rhombohedral Ga6Ge5 [#167] was studied in r2SCAN, where its mean Bader basin volume (Ga) equals 17.8 Å³ and its mean Bader basin volume (Ge) equals 22.9 Å³.
orthorhombic BaNi2Al3 [#63] was studied in r2SCAN, where its mean Bader basin volume (Ba) equals 25.3 Å³, its mean Bader basin volume (Ni) equals 22.7 Å³ and its mean Bader basin volume (Al) equals 12.4 Å³.
Within r2SCAN, monoclinic Ca5Cu4 [#14] is found to have a mean Bader basin volume (Ca) of 16.7 Å³ and a mean Bader basin volume (Cu) of 36.1 Å³.
Within r2SCAN+rVV10, monoclinic CsTlHg2Cl6 [#15] is found to have a mean Bader basin volume (Cs) of 36.8 Å³, a mean Bader basin volume (Tl) of 29.9 Å³, a mean Bader basin volume (Hg) of 23.6 Å³ and a mean Bader basin volume (Cl) of 31.9 Å³.